Ba-Rh-Sn compound BaRhSn4 (space group No. 63)
functional: r²SCAN
reflectance (450 nm): 57 %
reflectance (550 nm): 60 %
reflectance (633 nm): 62 %
reflectance (650 nm): 63 %

silver iridium bromide AgIrBr4 (space group No. 12)
functional: r2SCAN+rVV10
hole density of states mass: 1.2 m_e
effective density of valence states at 300 K: 3.3e+19 per cm³
distance to the next valence band: 0.64 eV

SrLaCuSbO6 (space group Pc)
functional: r²SCAN
bulk over shear modulus: 2.18
longitudinal sound speed: 5.51 km/s
transverse sound speed: 2.94 km/s
mean sound speed: 3.28 km/s
Debye temperature: 417 K
minimum lattice thermal conductivity: 1.2 W/(m K)

K2F3 (space group Imma)
functional: r2SCAN shifted to the HSE06 gap
refractive index at 589 nm (along a): 1.34
refractive index at 589 nm (along b): 1.36
refractive index at 589 nm (along c): 1.59